DFT (LDA) predicts that HfTiNbTe6 (Cm) (remark: doubtful: it includes the strain energy of another functional's geometry) has an energy of mixing from Hf2NbTe6 and Ti2NbTe6 in the C2/m structure of 3.414 meV/atom.